Simulation summary

Calculations on Zn2SnO4 (P4122) with 12.5% of the Zn sites occupied by Ge (3.1×10²¹ cm⁻³) (periodic array of neutral dopants, site beside 4 O, at the undoped r2SCAN lattice, second-lowest competing form, moved to the site beside 6 O, site symmetry 2) with DFT-r2SCAN (remark: not checked against measurements) yield an energy difference from the preferred form (site symmetry 2) of 0.78 eV, a mean nearest-neighbour distance of germanium of 1.962 angstrom, a shortest nearest-neighbour bond length at the germanium atom of 1.917 angstrom, a d_max(Ge–NN) of 2.027 angstrom and an off-centre displacement of germanium of 0.04 angstrom.